First-principles data

[r2SCAN] underdense amorphous InGaZnO₄ of density 5.24 g/cm³, Zn atom (bonded to 4 O; 3.54 Å from the defect) at an O vacancy (charge +2; the missing O was bonded to 2 In and 1 Zn; nearest metals In at 2.0 Å, In at 2.1 Å, Zn at 2.3 Å, Ga at 3.1 Å and Zn at 3.2 Å) (remark: not checked against measurements; a learned potential made the glass; includes a lasting rearrangement of the glass; without the cell's charged background, about 0.2 eV higher per unit of positive charge; with the core hole its sign may differ): Zn 1s binding energy shift in the initial-state approximation, relative to the Zn mean in the pristine film = -0.07 eV, Zn 1s binding energy shift without final-state effects, relative to the same atom in the absence of the defect = 0.32 eV